First-principles data

tetragonal zircon BiVO4 (I41/amd), temperature: 1200 | PET-MAD corrected by r2SCAN, by classical dynamics | mean linear thermal expansion from 300 K to 1200 K in dynamics under a potential corrected by DFT: 10.3 10⁻⁶/K
TlTaO3 (Fd-3m) | PET-MAD corrected by r2SCAN | mean linear thermal expansion from 300 K to 1200 K in dynamics under a potential corrected by DFT: 8.6 10⁻⁶/K | size of the mean linear thermal expansion from 300 to 1200 K: 8.6 10⁻⁶/K | largest less least expansion among the cell's axes, from 300 K to 1200 K, in dynamics under a potential corrected by DFT: 0.0 10⁻⁶/K
Co$_{2}$Nb$_{4}$O$_{13}$ (C2/m), temperature: 1200 | PET-MAD corrected by r2SCAN+U | mean linear thermal expansion from 300 K to 1200 K in dynamics under a potential corrected by DFT: 4.6 10⁻⁶/K | largest less least expansion among the cell's axes, from 300 K to 1200 K, in dynamics under a potential corrected by DFT: 2.8 10⁻⁶/K | size of the mean linear thermal expansion from 300 to 1200 K: 4.6 10⁻⁶/K